formula, space group, system, method, remark, result
"hydroxylated anatase TiO2(001), with 4.7 terminal OH per nm², after replacing 0.8 OH per nm² by Br", -, "reaction OH(surface) + HBr(g) → Br(surface) + H2O(g), lateral cell area of 1.28 nm²", HSE06//r²SCAN+rVV10, "not checked against measurements; a rebuilt layer, which a real surface needn't reach", ΔE_r averaged over coverage from 0 to this value -0.08 eV
"bare WC(0001), ending in W", -, "reaction MoCl5 → MoCl4* + Cl*, lateral cell area 0.88 nm², under 10 Pa of gas", transition-state theory on optB88-vdW//r²SCAN+rVV10, "r2SCAN+rVV10 missed its lab check on sticking probabilities; a lower, reacted state exists; an upper limit; no saddle was found", lg of the reactive collision probability at the surface at 250 °C 0.0
a-SiO2 with an OH site density of 4.1 sites/nm², -, "tetrakis(tert-butoxo)hafnium adsorbed on a full inhibitor layer of bis(dimethylamino)dimethylsilane (bound by SiMe2(NMe2)2 + H* → SiC4H12N* + C2H7N; 2.1 per nm²), lateral cell area: 1.45 nm²", optB88-vdW//r²SCAN+rVV10, not checked against measurements; crowded by its periodic images; one patch of a glass that a learned potential made; the slab has a lower form, energy change on adsorption of the intact molecule (negative if bound) -1.36 eV
adsorbed CH3CNCH3 on the Si-terminated (011) surface of MnP-type RhSi (axis convention b < a < c), -, -, RPBE//rev-vdW-DF2, the same calculation in rev-vdW-DF2 missed its lab check, "formation energy referenced to gas-phase CH4, NH3 and H2 3.50 eV"
a free-standing (101) film of 8 cation layers cut from tetragonal (P42/nmc) ZrO2, -, "indexed on a 3.6 × 3.6 × 5.2 Å cell, with 4 × (O replaced by 2 F) on each face per 45 Å² cell", r²SCAN+rVV10, not checked against measurements; it may have no barrier to the lower form; only metastable, "eff. coordination no., cation layer 1 from the higher-vacuum-level side 6.7; eff. coordination no., cation layer 2 from the higher-vacuum-level side 6.4; eff. coordination no., cation layer 3 from the higher-vacuum-level side 6.5; eff. coordination no., cation layer 4 from the higher-vacuum-level side 6.6; eff. coordination no., cation layer 5 from the higher-vacuum-level side 6.6; eff. coordination no., cation layer 6 from the higher-vacuum-level side 6.4"
gas-phase reaction MoCl5 + H2O → MoCl4(OH) + HCl, -, -, ωB97M(2)//PBE0-D3(BJ), not checked against measurements, ΔH_298K for the reaction -5.4 kJ/mol
polar orthorhombic (Pca21) ZrO2 with Ti on 6.25% of the cation sites, -, "(111) film at 0% biaxial strain, one quasi-random Zr30Ti2O64 cell, uniform polarization reversal with the polar and spacer layers swapping roles", r²SCAN+rVV10, not checked against measurements; the band's highest image may be no saddle, ferroelectric switching barrier 37.6 meV per formula unit
a-Si3N4 with 4.3 NH2/nm² and 4.3 NH/nm², -, "reaction N-H* + HfCl4 → N-HfCl3* + HCl at a full inhibitor layer of CF3COOH (bound by CF3COOH + NH2* → C2O2F3* + NH3; 3.4 per nm²), lateral cell area 1.16 nm², under 10 Pa of gas", transition-state theory on HSE06-D3(BJ)//r²SCAN+rVV10, "not checked against measurements; from a constrained structure, not a true saddle; its edge-sharing tetrahedra may be unusually reactive; one patch of a glass that a learned potential made; the slab has a lower form; with estimated vibrations", Arrhenius activation energy of the reaction from the adsorbed state at 250 °C 1.42 eV; decadic logarithm of the rate coefficient in s⁻¹ for reaction out of the adsorbed state at 250 °C -0.6; log10 of the back-reaction rate constant in s⁻¹ at 250 °C 10.8; lg of the reactive collision probability at the surface at 250 °C -9.4
the reaction CH3CH2CH2C* → CH3CH2CHC* + H* on Al/Ni-terminated NiAl(110), -, -, rev-vdW-DF2, this method missed its lab check, energy barrier for the surface reaction from the adsorbed initial state 0.73 eV
YAG (yttrium aluminum garnet), -, substitutional Ti impurity at the Y site, DD-RSH-CAM, less sure for a partly filled d or f shell; the host's gap may be too wide; this method missed its lab check, donor level (+/0) above E_v 3.76 eV; donor level (+/0) below E_c 4.33 eV; acceptor level (0/-) above E_v 5.95 eV; acceptor level (0/-) below E_c 2.13 eV
theta-aluminium oxide, C2/m, "H–H complex (H_{i}–H_{i}), charge 0, Cs symmetry, local vibrational mode: the 5th highest of 5, a rattling of H2 mixed with its rotation, which is far from harmonic", r2SCAN meta-GGA, may lie within the host's longitudinal optical band, harmonic vibrational frequency 983 1/cm
the aqueous cleavage of the Si-Br bond of SiH2(SiH3)-Br (a cluster model of silicon after a halogen's etch) by HF, -, "3 further explicit waters, etchant at 1 mol/L, associative path", ωB97M-V/SMD//B3LYP-D4, "this method missed its lab check; rough, as its top isn't a saddle", gas-phase electronic component of the free-energy barrier at 25 °C 171.2 kJ/mol; continuum solvation component of the Gibbs free energy barrier at 25 °C -134.5 kJ/mol; ΔZPE term of the free-energy barrier ΔG‡ at 25 °C -4.2 kJ/mol; thermal enthalpy contribution to the Gibbs free energy of activation at 25 °C -0.6 kJ/mol; entropic barrier −TΔS‡ at 25 °C -1.6 kJ/mol
SiO2/Si0.75Ge0.25(001) interface with the Si0.75Ge0.25 strained to Si, -, "Si dangling bond (backed by two Si and one Ge, a centre of the Pb family) near the interface, 0.9 Å into the Si0.75Ge0.25 from interface 1, total charge 0, reaction: Si-H + HCl → Si-Cl + H2", r²SCAN+rVV10, one path at one site in one model; not checked against measurements, ΔE‡ (forward) 0.86 eV; reverse barrier 1.72 eV; energy change of the reaction (products minus reactants) -0.86 eV
Ru(0001) surface with a 1/4 ML p(2×2) oxygen adlayer in hcp hollow sites, -, "C atom (in CH3Ga; bonded to 3 H and Ga) of reacted GaMe3 (split into CH3Ga (on Ru) and 2 × CH3 (on Ru)), at a coverage of 0.99/nm²", RPBE ΔSCF on r²SCAN+rVV10 geometries, "its lab check passed, but had no case like this; other products may be lower", "C 1s core-level binding energy (CLBE, Fermi-level reference, aligned to one measured peak) 283.76 eV"
In-Zn-O in the amorphous phase (In:Zn at. ratio 1:3), -, "O atom (bonded to 2 In and 2 Zn; 2.75 Å from the defect) at an O vacancy holding one H (charge -1; as H on metal; the missing O was bonded to 3 In and 1 Zn; nearest metals In at 1.7 Å, Zn at 2.0 Å, Zn at 2.2 Å, Zn at 2.7 Å and Zn at 3.0 Å)", r2SCAN meta-GGA, "such values missed their lab check; a learned potential made the glass; it may ionize in a larger cell; metals trap two of the electrons, and in HSE06 such forms are almost never as stable as charge +1; the sign means little, as η is near 1", oxygen-17 quadrupolar coupling C_Q -1.80 MHz; asymmetry parameter η of the electric field gradient tensor 0.98
surface reaction BHOCH(CH2N(CH3)2)(CH3)(ads) → dmap(ads) + BH(ads) on Cu(111), -, dmap: 1-dimethylamino-2-propoxide, rev-vdW-DF2, -, "B-O separation at the saddle point for the dissociating bond 2.16 Å; imaginary frequency of the transition state (magnitude, rigid slab) 297 1/cm; net Bader charge of the adsorbate at the transition state -0.47 e; ZPE difference between transition state and initial state -0.05 eV"
In-Zn-O in the amorphous phase (In:Zn at. ratio 5:1), -, "O atom (neighbours Zn at 1.98 Å (which has 4 O), In at 2.09 Å (5 O), In at 2.30 Å (6 O), In at 2.31 Å (5 O); 2.71 Å from the defect) at interstitial H (charge -1; as H on metal; nearest metals In at 1.8 Å, In at 2.6 Å, In at 2.7 Å, In at 3.0 Å and In at 3.1 Å)", r²SCAN ΔSCF, "not checked against measurements; a learned potential made the glass; usually not the lowest form at this charge; without the cell's charged background, about 0.2 eV higher per unit of positive charge", O 1s XPS binding energy shift vs. the mean over O atoms in the defect-free film 0.11 eV
the aqueous cleavage of the Si-O bond of Si(NH2)3-OSiH3 (a cluster model of silicon oxynitride) by HF2⁻, -, "3 further explicit waters, etchant at 1 mol/L, associative path", ωB97M-V/SMD//B3LYP-D4, this method missed its lab check, electronic energy change from the isolated reactants to the product complex -90.9 kJ/mol
otherwise H-covered InN(0001), -, "reaction NH2* + H* → NH* + H2(g) (elimination from an adsorbed fragment; the group's H leaves with the other site's H) at two neighbouring top atoms (In-NH2 and In-H), H on three top atoms in four, 1.30 nm² cell", rev-vdW-DF2//r²SCAN+rVV10, not checked against measurements; the surface rearranged as it relaxed, "energy change of reaction, final state = separated products 1.08 eV; ΔE_r to the adsorbed product state, prior to desorption 1.00 eV; desorption energy of the gaseous product 0.08 eV"
amorphous In-Ga-Zn-O (In:Ga:Zn = 4:2:3), -, "In atom (bonded to 5 O; 3.91 Å from the defect) at an O vacancy (charge +2; the missing O was bonded to 2 In, 1 Ga and 1 Zn; nearest metals Zn at 2.0 Å, In at 2.3 Å, In at 2.4 Å, Ga at 2.5 Å and Ga at 2.7 Å)", r2SCAN meta-GGA, "such values missed their lab check, which had only other elements; a learned potential made the glass", ¹¹⁵In quadrupolar coupling constant C_Q -194 MHz; asymmetry parameter η of the electric field gradient tensor 0.34
pristine molybdenum (110) substrate, -, "surface Mo atom (bonded to H and 10 Mo; level with the adsorbate-free surface's top heavy atom; one of 2 alike) beside reacted HF (split into F (on Mo) and H (on Mo)), at a coverage of 0.89/nm²", RPBE ΔSCF on r²SCAN+rVV10 geometries, "its lab check passed, but had no case like this; other products may be lower", "Mo 3d5/2 core-level binding energy (CLBE, Fermi-level reference, aligned to one measured peak) 227.73 eV; Mo 3d5/2 core-level shift with respect to the substrate line -0.16 eV"
bare W(110), -, "tetrakis(dimethylamido)hafnium adsorbed on a full inhibitor layer of trichloro(propyl)silane (bound by Si(nPr)Cl3 → SiC3H7* + 3 Cl*; 1.3 per nm²), less one molecule per cell,, 1.48 nm² cell", transition-state theory on optB88-vdW//r²SCAN+rVV10, "not checked against measurements; the inhibitors move aside, over an unknown barrier; with estimated vibrations", Arrhenius E_a for molecular desorption at 250 °C 3.43 eV; base-10 logarithm of the rate constant for desorption of the intact molecule in s⁻¹ at 150 °C -17.2; base-10 logarithm of the rate constant for desorption of the intact molecule in s⁻¹ at 250 °C -9.4; base-10 logarithm of the rate constant for desorption of the intact molecule in s⁻¹ at 350 °C -4.1
N(CH3)2(ads) → CH3NCH2(ads) + H(ads) on the Rh(111) surface, -, -, optB88-vdW//rev-vdW-DF2, not checked against measurements, ΔE_rxn (species adsorbed separately) -0.24 eV
polar orthorhombic (Pca21) HfO2 with Zr on 25% of the cation sites, -, "stress-free, one quasi-random Hf24Zr8O64 cell, uniform polarization reversal with the polar and spacer layers swapping roles", DFT (PBEsol), not checked against measurements, energy difference between the reversed and initial states at fixed dopant positions 0.1 meV per formula unit; half of the polarisation reversal 2P_s along the c-axis 54.5 μC cm⁻²